Computed values

Calculations on vacancy-assisted Co migration in cubic Ir-Al compound IrAl (Pm-3m) (on Ir's site, paired with a vacancy of Ir) with PBEsol on r2SCAN geometries (remark: not checked against measurements; an upper bound; activation energies built on it missed their lab check) yield a 3D migration barrier of 4.55 eV and a maximum saddle-point energy of the dopant-moving jumps, with the lowest dopant–vacancy pair as zero of 3.18 eV.
Calculations on ClF<sub>3</sub>/Pt(111), clean surface (coverage 0.94 per nm², intact) with r2SCAN+rVV10 (remark: at best metastable, as a reacted form is lower in r2SCAN+rVV10) yield a net atoms-in-molecules (Bader) charge on the adsorbate of -0.11 e and a ΔWF on adsorption of -0.03 eV.
With r2SCAN+rVV10, we obtain for F-substituted α-Al<sub>2</sub>O<sub>3</sub>(1-102) (initially bare, 0.8 O replaced per nm², 2 F per replaced O) (1.22 nm² cell) a highest occupied state of the slab's upper half relative to the vacuum level of -7.09 eV and an E<sub>LUMO</sub> − E<sub>vac</sub> for the upper half of the slab of -2.08 eV.
Calculations on the aqueous cleavage of the Si-O bond of Si(OH)2-O in the ring Si(OH)2O(SiH2O)3 (a cluster model of SiO2) by F⁻ with NH4⁺ (3 further explicit waters, etchant at 1 mol/L, its parts already together, associative path) with r2SCAN-D4/SMD//B3LYP-D4 (remark: this method missed its lab check) yield a complexation free energy at 25 °C (reactant complex minus separated reactants) of 8.1 kJ/mol, a ΔG of TS1 for Si-F bond formation at 25 °C with respect to the separate reactants of 35.4 kJ/mol, a free energy of the adduct intermediate relative to the isolated reactants at 25 °C of 20.4 kJ/mol, a G<sub>rel</sub>(TS2) at 25 °C (Si–O bond rupture, isolated reactants = 0) of 53.8 kJ/mol and a Gibbs free energy of the product complex relative to the separated reactants at 25 °C of 18.4 kJ/mol.
With r2SCAN, we obtain for SrF2 (Fm-3m) (fluorite-type structure, in shear on (111) along [11-2], other stresses relaxed) a bond distance r_Sr–F (bond with the largest elongation, shear strain 0%) of 2.507 Å, a bond distance r_Sr–F (bond with the largest elongation, shear strain 1.4%) of 2.514 Å, a bond distance r_Sr–F (bond with the largest elongation, shear strain 3.5%) of 2.527 Å, a bond distance r_Sr–F (bond with the largest elongation, shear strain 7%) of 2.548 Å, a bond distance r_Sr–F (bond with the largest elongation, shear strain 10.5%) of 2.572 Å and a bond distance r_Sr–F (bond with the largest elongation, shear strain 14%) of 2.598 Å.
With PBEsol ΔSCF on HSE06 geometries, we obtain for an O atom (bonded to 1 H at 0.97 Å, 1 Si at 1.76 Å and 1 Hf at 2.22 Å; bonded to the added H; 0.8 Å into the amorphous HfO2 from the interface) at an O vacancy with added H (charge +3; 0.5 Å into the amorphous HfO2 from the interface) in a stack of HfO<sub>2</sub>-on-silicon system with (001) substrate orientation (remark: atoms' shifts narrowly missed their lab check; one small model of the interface; includes a wider rearrangement of the stack; atoms move off their sites; the passivant doesn't stay bonded at the defect) a ΔE<sub>B</sub>(O 1s) relative to the same atom in the defect-free system of 3.55 eV, a ΔE<sub>B</sub>^initial(O 1s) vs. the same atom without the defect of 2.91 eV and a final-state contribution to the O 1s core-level shift relative to the same atom without the defect of 0.64 eV.
Calculations on a nearest-neighbor Au<sub>Si</sub>–C<sub>i</sub> pair in elemental silicon-I (net spin 1 μB at charge 0 and 0 μB at charge -1) with r2SCAN (remark: the spin is unsure; the same atoms are lower as another defect; may be a broken-symmetry spin state; such values missed their lab check) yield a relaxation energy in charge state 0, from the equilibrium geometry of charge state -1 of 0.06 eV, a Huang–Rhys factor in charge state 0, starting from the geometry of charge state -1 of 2.8, an effective phonon frequency ħΩ for charge state 0 in the 0/-1 configuration coordinate diagram of 21 meV, a relaxation energy in charge state -1, from the equilibrium geometry of charge state 0 of 0.06 eV, a Huang–Rhys factor in charge state -1, starting from the geometry of charge state 0 of 2.9 and an effective phonon frequency ħΩ for charge state -1 in the 0/-1 configuration coordinate diagram of 22 meV.
Calculations on the gas-phase reaction W(CO)5(PH3) → W(CO)5 + PH3 with a collision-limit estimate on ωB97M-V//PBE0-D3(BJ) (remark: not checked against measurements) yield a maximum possible log10 k∞ at 200 °C, k∞ in s⁻¹ of -0.2, a maximum possible log10 k∞ at 300 °C, k∞ in s⁻¹ of 2.9 and a maximum possible log10 k∞ at 400 °C, k∞ in s⁻¹ of 5.1.
With ωB97M-V//r2SCAN+rVV10, we obtain for the ligand transfer F* + AlCl(CH3)2 → CH3* + AlFCl(CH3), which hands CH3 to a top Hf atom (originally bonded to 5 F and 3 O; already with 1 CH3 in place of as many F) on fluorinated m-HfO<sub>2</sub>(-111) with 18.3 F/nm² (1.31 nm² cell) (remark: r2SCAN+rVV10 missed its lab check on barriers; a higher saddle may lie on the way; a lower path may exist; a surface atom is also pulled from its site; the barrier may be largely the molecule's release from another site; the starting surface has a lower form; the surface is metastable, as it has a lower form) a transition state energy with respect to the separated reactants of -0.01 eV.
With HSE06-D3(BJ)//r2SCAN+rVV10, we obtain for the etch step (*O)2GeF2 + HF(g) + H2O(g) → (*O)GeF3 + *OH + H2O(g) (HF breaking the Ge-O back bond, with H2O as the proton's relay; once the site has reacted with 1 HF; Ge in place of the reacting Si atom) on single-silanol-terminated (101) surface of α-cristobalite SiO<sub>2</sub> with a hydroxyl density of 4.9 nm⁻² (1.63 nm² cell) (remark: not checked against measurements) an energy change on co-adsorbing the two unreacted molecules (negative means bound) of -1.43 eV, a ΔE<sub>rxn</sub> with reactants and products at infinite separation of -0.24 eV, a ΔE<sub>rxn</sub> from isolated reactants to adsorbed products (before desorption) of -0.84 eV and a desorption energy E<sub>des</sub> of the volatile product of 0.60 eV.
Calculations on a Zn atom (bonded to 4 O at 1.89 to 2.11 Å) in amorphous In-Ga-Zn oxide (In:Ga:Zn = 2:1:2) (defect-free, quenched sample 5) with r2SCAN with semicore states (remark: such values missed their lab check; a learned potential made the glass) yield a QCC C_Q for Zn-67 of 25.1 MHz.
Calculations on a Cl atom (bonded to Si) of intact adsorbed SiMe2Cl2 on (2×2)-O_fcc/Ir(111) at θ_O = 0.25 (coverage 0.98 per nm²) with r2SCAN ΔSCF on r2SCAN+rVV10 geometries (remark: not checked against measurements; at best metastable, as a reacted form is lower) yield an initial-state part of the Cl 2p3/2 shift (relative to Cl bonded to Si in gaseous SiMe2Cl2, after adding the adsorbate-free surface's work function) of 0.94 eV.